| Formula | Space group | Case | Functional | Remark | Result |
|---|---|---|---|---|---|
| Ho3AsSeS | P6_3mc | - | r2SCAN+rVV10, for the best-conducting or the mean polarisation | above a zero of ε1 at 2.20 eV that is too damped to count | lowest plasmon energy (best-conducting or mean polarization) 17.44 eV |
| SnInS2 | R-3m | - | r2SCAN+rVV10, for the best-conducting or the mean polarisation | above a zero of ε1 at 1.00 eV that is too damped to count | lowest plasmon energy (best-conducting or mean polarization) 7.52 eV |
| AuCuO2 | P2_1/c | - | r2SCAN+U | - | bulk modulus B_0 75 GPa |
| HBO2 | Cc | - | TASK | - | computed energy difference ΔE_g between the smallest direct and fundamental band gaps in TASK 0.45 eV |
| Zn5Au5Ca2 | Pmmm | - | the Boltzmann equation for a metal (r2SCAN, scaled by Ziman's formula, with PBEsol's spin-orbit correction) | - | r2SCAN Ziman electron-phonon resistivity at 77 K, SOC-corrected where applicable 4.74 uOhm cm |
| ScSbTe | P4/nmm | - | r2SCAN, intrinsic part, bands filled at 300 K | two meshes differ by 23 | unconventional spin Hall conductivity (r²SCAN, spin polarisation along the spin flow) 21 ħ/e S/cm |
| CaLiO | P4/nmm | (111) face | r2SCAN meta-GGA | - | WF 2.42 eV |
| ZrMoN2 | Pnma | (103) surface | r2SCAN meta-GGA | - | WF 3.80 eV |
| Pd2Au3 | C2/m | - | DFT (PBEsol) | - | cell volume per atom 16.0 Å3/atom |
| SrPb4Se5 | I4/m | temperature: 600, bands: hse06, carriers: holes, doping: 19 | AMSET without the carriers' screening of phonons (r2SCAN's bands fitted to HSE06's, with spin-orbit coupling) | - | thermoelectric power from AMSET for 10¹⁹ holes/cm³ at 600 K 434 μV K⁻¹; maximum p-type power factor at 600 K from AMSET 18.4 μW/(cm K²); maximum p-type power factor along the best axis at 600 K from AMSET 33.3 μW/(cm K²); AMSET peak σS² along the most favorable axis divided by σS² along the least favorable axis at equal p-type doping and 600 K 3.1; ZT_max (p-type, T = 600 K, κ_ph assumed) 0.78 |
| CdCu2SiTe2Se2 | Fmm2 | (100) face | r2SCAN+rVV10 | - | surface energy per unit area 0.64 J/m2 |
| SiO2 | P-4 | - | DFT (PBEsol) | - | net spin moment 0.00 Bohr magnetons per atom |
| CoPbGeO4 | P6_3 | - | r2SCAN+U | - | heat of formation -1.58 eV/atom |
| ordered SnAs1.5P0.5 | Imm2 | - | r2SCAN meta-GGA | - | shear modulus μ 19 GPa; tensile modulus 46 GPa |
| MgLaIO6 | P-31c | temperature: 300 | r2SCAN meta-GGA | - | lattice contribution to the c-axis thermal conductivity at 300 K from Boltzmann transport theory at the r2SCAN level 4.77 W/(m·K) |
| In4LaNaI8 | I-4 | - | r2SCAN meta-GGA | - | heat of formation -1.00 eV/atom |
| BiPbNaSe3 | Imm2 | - | HSE06 hybrid DFT | - | computed E_g^dir 0.68 eV |
| Zn4Ge3Se10 | I-42d | - | AMSET (on r2SCAN's bands) | - | electron mobility in the photodiode 194.2 cm2/V·s; hole mobility in the photodiode 28.1 cm2/V·s |
| ordered Mg0.5Zn0.5Te | R3m | - | HSE06 hybrid DFT | - | computed E_g^dir 2.34 eV; computed SOC-corrected band gap 2.04 eV |
| Re2PdO8 | C2/c | - | vdW-DF3-opt2 | - | net spin moment 0.00 Bohr magnetons per atom |
| Cs5SiBiAs2 | Pnma | temperature: 300 | r2SCAN meta-GGA | - | largest principal value of the r2SCAN BTE lattice thermal conductivity tensor at 300 K 0.30 W/(m·K); isotopically pure average lattice thermal conductivity at 300 K (r2SCAN, BTE) 0.26 W/(m·K); fractional four-phonon contribution to the inverse lifetime of heat-carrying phonons at 300 K from Boltzmann transport theory at the r2SCAN level 13.9 %; mean free path above which phonons carry half of the heat at 300 K (Boltzmann transport, r²SCAN) 8.1 nm; κ_lat along the a axis at 300 K from the phonon Boltzmann equation in r2SCAN 0.25 W/(m·K); BTE-calculated b-direction phonon thermal conductivity κ_ph at 300 K in r2SCAN 0.30 W/(m·K) |
| W4Re8Al8Si15Bi4Sb | I4/mmm | - | r2SCAN meta-GGA | - | cell volume per atom 15.9 Å3/atom |
| La2LiGe6 | Amm2 | - | r2SCAN meta-GGA | - | cell volume per atom 21.6 Å3/atom |
| Ni11O18 | C2/m | - | r2SCAN+U | - | heat of formation -0.85 eV/atom |